Calculated properties

In3Sc2YSe6 (space group No. 12), magnesium on the yttrium site (MgY), in the growth limit that most favours this defect by r²SCAN+rVV10 with HSE06 band edges → defect formation energy at the valence band maximum (q = 0) 0.15 eV, defect formation energy at the valence band maximum (q = -1) 0.15 eV
Zn2HgMgS4 (space group No. 121), lithium on the magnesium site (LiMg), in the growth limit that most favours this defect by r²SCAN with HSE06 band edges → defect formation energy at mid-gap 0.11 eV
Cu2O (space group Pn-3m), vacancy of Cu next to a vacancy of Cu by HSE06 hybrid DFT (remark: the host may rearrange around v_Cu–v_Cu(-1); the host may rearrange around v_Cu(0)) → association energy ((v_{Cu}-v_{Cu}) (q = -1) formed from v_{Cu} (q = -1) + v_{Cu} (q = 0), isolated defects minus complex) 0.30 eV
SrS2 (space group No. 140), chlorine on the sulfur site (ClS), in the growth limit that most favours this defect by r²SCAN with HSE06 band edges (remark: further charges may be stable) → defect formation energy at the valence band maximum (q = +1) 1.06 eV, defect formation energy at the valence band maximum (q = 0) 1.42 eV, defect formation energy at the valence band maximum (q = -1) 2.36 eV
lonsdaleite Ge, (10-10) surface, top layer Ge, then Ge by r2SCAN meta-GGA → WF 4.58 eV; vs expt.: Ge (diamond, Fd-3m): work function = 4.8 eV
SrLi2GeS4 (space group No. 121), sodium on the strontium site (NaSr) by r²SCAN with HSE06 band edges → PL band width W(300 K) for electron capture by the 0 state 0.49 eV
Be2ZnSe3 (space group No. 9), electron self-trapping by r2SCAN meta-GGA (remark: no self-trapped carrier was found) → self-trapping energy EST 0.00 eV
SiO2, Mg migration by the interstitial mechanism, α-quartz, charge +2 by CCSD(T) embedded in RPA+ (remark: this method missed its lab check) → Em along [0 0 1] 0.09 eV
Ba(SCN)2 (space group C2/c), (100) surface, ending in S over C, from the bulk band edges by HSE06 hybrid DFT → electron affinity χ 2.19 eV
Ba2NdSbO6 (space group R-3), Nd on Ba's site by r²SCAN with HSE06 band edges → number of unpaired non-4f electrons (q = +1) 0.00, number of unpaired non-4f electrons (q = 0) 1, number of unpaired non-4f electrons (q = -1) 0.00
Bi2Pt (space group No. 157) by r²SCAN+rVV10 → layer exfoliation energy 44.2 meV/Å^2, layer exfoliation energy (ΔE_exf) 185 meV atom⁻¹, monolayer density of states at the Fermi level 0.39 per eV per atom, vacuum level shift ΔE_vac across the layer 0.16 eV, layer height h from lowest to highest nucleus 3.85 angstrom
Sr4Se3 (space group No. 166) by r²SCAN+rVV10 → closest Sr–Se contact distance 3.11 angstrom